compound; symmetry; system; experiment; method; remark; result
monoclinic ZrSnO4; P2/c; temperature: 300; -; DFT (r2SCAN); -; "r2SCAN-BTE phonon thermal conductivity at room temperature, maximised over all directions 13.69 W/m-K; isotope-pure κph at room temperature, averaged over directions (BTE, r2SCAN) 12.42 W/m-K; four-phonon contribution to the total scattering rate of heat-carrying phonons at room temperature (BTE, r2SCAN) 2.7 %; mean free path above which phonons carry half of the heat at room temperature (Boltzmann transport, r²SCAN) 45.7 nm; r2SCAN phonon thermal conductivity in the a direction at room temperature from Boltzmann transport theory 13.53 W/m-K; κ_lat,b (300 K, BTE, r2SCAN) 10.00 W/m-K"
trigonal AlSiCN; P3m1; -; -; DFT (r2SCAN); -; r2SCAN-BTE phonon thermal conductivity at room temperature, maximised over all directions 334.33 W/m-K
Ge2Te3; C2/m; temperature: 300, grain: 20; -; r2SCAN+rVV10; -; "r2SCAN-BTE phonon thermal conductivity at room temperature, maximised over all directions 0.69 W/m-K; isotope-pure κph at room temperature, averaged over directions (BTE, r2SCAN) 0.57 W/m-K; four-phonon contribution to the total scattering rate of heat-carrying phonons at room temperature (BTE, r2SCAN) 26.1 %; mean free path above which phonons carry half of the heat at room temperature (Boltzmann transport, r²SCAN) 3.9 nm; r2SCAN phonon thermal conductivity in the a direction at room temperature from Boltzmann transport theory 0.63 W/m-K; κ_lat,b (300 K, BTE, r2SCAN) 0.69 W/m-K"
GeSiO4; I-4; -; -; DFT (r2SCAN); -; r2SCAN-BTE phonon thermal conductivity at room temperature, maximised over all directions 14.44 W/m-K
LiGe2N3; Cmc21; -; -; DFT (r2SCAN); -; r2SCAN-BTE phonon thermal conductivity at room temperature, maximised over all directions 61.84 W/m-K
monoclinic Cu2SiS3; Cc; temperature: 300; thermal conductivity = 1.2 W/(m K) (low-temperature allotrope, polycrystal, 298 K); DFT (r2SCAN); -; "r2SCAN-BTE phonon thermal conductivity at room temperature, maximised over all directions 5.06 W/m-K; isotope-pure κph at room temperature, averaged over directions (BTE, r2SCAN) 4.46 W/m-K; four-phonon contribution to the total scattering rate of heat-carrying phonons at room temperature (BTE, r2SCAN) 12.6 %; mean free path above which phonons carry half of the heat at room temperature (Boltzmann transport, r²SCAN) 128.7 nm; r2SCAN phonon thermal conductivity in the a direction at room temperature from Boltzmann transport theory 4.88 W/m-K; κ_lat,b (300 K, BTE, r2SCAN) 4.14 W/m-K"
orthorhombic SiTeS; Ima2; temperature: 300; -; r2SCAN+rVV10; -; "r2SCAN-BTE phonon thermal conductivity at room temperature, maximised over all directions 6.15 W/m-K; isotope-pure κph at room temperature, averaged over directions (BTE, r2SCAN) 2.41 W/m-K; four-phonon contribution to the total scattering rate of heat-carrying phonons at room temperature (BTE, r2SCAN) 26.3 %; mean free path above which phonons carry half of the heat at room temperature (Boltzmann transport, r²SCAN) 18.6 nm; r2SCAN phonon thermal conductivity in the a direction at room temperature from Boltzmann transport theory 6.15 W/m-K; κ_lat,b (300 K, BTE, r2SCAN) 0.43 W/m-K"
monoclinic NdYI3; C2/m; -; -; r2SCAN+rVV10; -; r2SCAN-BTE phonon thermal conductivity at room temperature, maximised over all directions 3.19 W/m-K
cubic Lu2CdSe4; Fd-3m; -; -; r2SCAN+rVV10; -; r2SCAN-BTE phonon thermal conductivity at room temperature, maximised over all directions 3.86 W/m-K
rhombohedral Li6TeO6 (lithium orthotellurate); R-3; -; -; DFT (r2SCAN); -; r2SCAN-BTE phonon thermal conductivity at room temperature, maximised over all directions 4.24 W/m-K
orthorhombic HgSnS3; C222_1; temperature: 300; -; DFT (r2SCAN); -; "r2SCAN-BTE phonon thermal conductivity at room temperature, maximised over all directions 0.78 W/m-K; isotope-pure κph at room temperature, averaged over directions (BTE, r2SCAN) 0.64 W/m-K; four-phonon contribution to the total scattering rate of heat-carrying phonons at room temperature (BTE, r2SCAN) 32.0 %; mean free path above which phonons carry half of the heat at room temperature (Boltzmann transport, r²SCAN) 14.1 nm; r2SCAN phonon thermal conductivity in the a direction at room temperature from Boltzmann transport theory 0.57 W/m-K; κ_lat,b (300 K, BTE, r2SCAN) 0.53 W/m-K"
MnIrO4; Cmmm; temperature: 300; -; DFT (r2SCAN); "without scattering by electrons or spins; metallic, and in good metals electrons carry most of the heat; the lattice part leaves out scattering by electrons, so may be too high"; "r2SCAN-BTE phonon thermal conductivity at room temperature, maximised over all directions 56.80 W/m-K; isotope-pure κph at room temperature, averaged over directions (BTE, r2SCAN) 39.09 W/m-K; r2SCAN phonon thermal conductivity in the a direction at room temperature from Boltzmann transport theory 31.76 W/m-K; κ_lat,b (300 K, BTE, r2SCAN) 27.86 W/m-K; lattice thermal conductivity along [001] at room temperature obtained by solving the BTE with r2SCAN force constants 56.80 W/m-K"
rhombohedral RhTe6Cl3; R-3c; -; -; r2SCAN+rVV10; -; r2SCAN-BTE phonon thermal conductivity at room temperature, maximised over all directions 2.94 W/m-K
scheelite strontium tungstate; I4_1/a; -; -; DFT (r2SCAN); -; r2SCAN-BTE phonon thermal conductivity at room temperature, maximised over all directions 3.17 W/m-K
ZnSiAsP; Cc; temperature: 300; -; r2SCAN+rVV10; -; "r2SCAN-BTE phonon thermal conductivity at room temperature, maximised over all directions 24.74 W/m-K; isotope-pure κph at room temperature, averaged over directions (BTE, r2SCAN) 24.18 W/m-K; four-phonon contribution to the total scattering rate of heat-carrying phonons at room temperature (BTE, r2SCAN) 6.4 %; mean free path above which phonons carry half of the heat at room temperature (Boltzmann transport, r²SCAN) 391.0 nm; r2SCAN phonon thermal conductivity in the a direction at room temperature from Boltzmann transport theory 23.75 W/m-K; κ_lat,b (300 K, BTE, r2SCAN) 21.93 W/m-K"
orthorhombic LiGaTeS; Pna2_1; temperature: 300; -; DFT (r2SCAN); -; "r2SCAN-BTE phonon thermal conductivity at room temperature, maximised over all directions 6.31 W/m-K; isotope-pure κph at room temperature, averaged over directions (BTE, r2SCAN) 5.49 W/m-K; four-phonon contribution to the total scattering rate of heat-carrying phonons at room temperature (BTE, r2SCAN) 10.2 %; mean free path above which phonons carry half of the heat at room temperature (Boltzmann transport, r²SCAN) 131.9 nm; r2SCAN phonon thermal conductivity in the a direction at room temperature from Boltzmann transport theory 4.95 W/m-K; κ_lat,b (300 K, BTE, r2SCAN) 4.88 W/m-K"